{"compound": "GeO4Sn", "space_group": "Cmmm", "system": "(100) face, film thickness 6.5 Å", "method": "HSE06@PBE", "ionization energy [eV]": 9.54}
{"compound": "Ge", "space_group": "P43212", "system": "(001) surface, 8.8 Å film, hydrogen-capped", "method": "r2SCAN", "ionization energy [eV]": 5.32}